DFT results

Pt (Fm-3m), Ca on Pt's site at the coherent twin boundary on (111)
functional: RPBE on r²SCAN geometries
remark: not checked against measurements
segregation energy at the site closest to the fault plane (negative = bound): -0.070 eV
E_seg at the most stable site near the fault, negative for binding: -0.138 eV

Hf (No. 194), Ni solute atom at an Hf lattice site near the I2 SF on (0001)
functional: RPBE on r²SCAN geometries
remark: not checked against measurements; the reference site may not be converged; a lower structure may be missing
segregation energy at the site closest to the fault plane (negative = bound): -0.106 eV
E_seg at the most stable site near the fault, negative for binding: -0.153 eV